Computed values

alpha-alumina (R-3c), H_{i}–C_{O}, charge 0, C1 symmetry, atom: the defect's H, with 1 C and 1 Al as neighbours by r2SCAN → C–H–Al bond angle 79 deg